Calculations on a (0001)-oriented trigonal Ge2Te3 surface (P-3m1) with r²SCAN+rVV10 yield a workfunction of 4.94 eV.

Calculations on a (1 1 1)-oriented cubic SmRh3C surface (Pm-3m) with r²SCAN yield a workfunction of 4.26 eV.

Calculations on a (1 1 1)-oriented cubic Ta2Co6B surface (Fm-3m) with r²SCAN yield a workfunction of 5.23 eV.

Calculations on a (1 3 0)-oriented orthorhombic ThRhCd2 surface (Cmcm) with r²SCAN yield a workfunction of 3.85 eV.

Calculations on the (100) surface of UAl (Pmma) with r²SCAN yield a workfunction of 3.83 eV.

With r²SCAN, we obtain for a (1 1 -1)-oriented monoclinic CrTi3Te6 surface (C2/m) a workfunction of 5.07 eV.

Calculations on a (1 0 0)-oriented tetragonal Zr6Sn2O surface (P4/mnc) with r²SCAN yield a workfunction of 3.33 eV.

Calculations on a (0 1 0)-oriented orthorhombic Ti4N surface (Cmmm) with r²SCAN yield a workfunction of 3.87 eV.

With r²SCAN, we obtain for a (21-32)-oriented hexagonal Zr5Al3N surface (P6_3/mcm) a workfunction of 3.50 eV.

With r²SCAN, we obtain for a (0 0 1)-oriented tetragonal YMgSn surface (I4/mmm) a workfunction of 3.16 eV.

With r²SCAN, we obtain for the (001) surface of Zr2Pd3Cd (P4/mmm) a workfunction of 3.67 eV.

Calculations on a (1 1 0)-oriented orthorhombic Sc6Fe2Hg surface (Immm) with r²SCAN yield a workfunction of 3.40 eV.

With r²SCAN, we obtain for a (11-20)-oriented hexagonal Ca2RuGa3 surface (P6_3/mmc) a workfunction of 3.55 eV.

With r²SCAN, we obtain for a (0 1 0)-oriented orthorhombic Lu3Sb2Se surface (Immm) a workfunction of 3.17 eV.

Calculations on the (30-2) surface of SrPdPtAs2 (P21/c) with r²SCAN+rVV10 yield a workfunction of 3.94 eV.

Calculations on the (0 2 1) facet of cementite (Fe3C) with r²SCAN yield a workfunction of 4.49 eV.

With r²SCAN, we obtain for a (1 0 -1)-oriented monoclinic Ba2W3O10 surface (C2/m) a workfunction of 3.68 eV.

Calculations on a (01-11)-oriented trigonal Fe7Co2 surface (P-3m1) with r²SCAN yield a workfunction of 3.89 eV.

With r²SCAN, we obtain for a (2 0 1)-oriented monoclinic Y4Pd2InGe4 surface (C2/m) a workfunction of 3.12 eV.

Calculations on the (112) surface of Gd2Co2Zn (Immm) with r²SCAN yield a workfunction of 3.22 eV.

With r²SCAN, we obtain for the (1 1 0) facet of purple plague (AuAl2) (Fm-3m) a workfunction of 4.63 eV.

With r²SCAN, we obtain for a (21-31)-oriented rhombohedral W6Mo surface (R-3) a workfunction of 4.79 eV.

With r²SCAN, we obtain for a (10-10)-oriented hexagonal CoAl6Ge2 surface (P-62m) (nonmagnetic calculation) a workfunction of 4.02 eV.

With r²SCAN, we obtain for a (30-32)-oriented hexagonal CaPdPb surface (P-62m) a workfunction of 3.51 eV.